Q: What does HSE06 give for a near-interfacial silicon vacancy in a SiO2/Si0.75Ge0.25 heterostructure ((110) orientation, Si0.75Ge0.25 strained in plane to match silicon) (8.5 Å from interface 2 on the Si0.75Ge0.25 side, at a site with 1 Ge and 3 Si nearest neighbours) (remark: one site in one model; a nearby site is lower; a lower state of another sort isn't counted; this method missed its lab check; includes rebonding)?
A: The vertical trap level above EV of Si0.75Ge0.25, charge state -1 → -2 is 1.06 eV, the Franck-Condon shift in the final state of the -1 → -2 charge transition is 0.19 eV, the vertical trap level above EV of Si0.75Ge0.25, charge state -2 → -1 is 0.48 eV, the Franck-Condon shift in the final state of the -2 → -1 charge transition is 0.40 eV and the total mass-weighted displacement, -1/-2 is 6.4 amu^½ Å.

Q: What does HSE06 give for S on Si's site near the interface of pseudomorphic Si0.75Ge0.25 on Si(001) (2.1 Å deep in Si0.75Ge0.25, measured from interface 1, 4-fold coordinated by Si) (remark: one site in one model; this method missed its lab check)?
A: The vertical trap level above EV of Si0.75Ge0.25, charge state +1 → 0 is 0.73 eV, the Franck-Condon shift in the final state of the +1 → 0 charge transition is 0.04 eV, the vertical trap level above EV of Si0.75Ge0.25, charge state 0 → +1 is 0.63 eV, the Franck-Condon shift in the final state of the 0 → +1 charge transition is 0.06 eV and the total mass-weighted displacement, +1/0 is 2.8 amu^½ Å.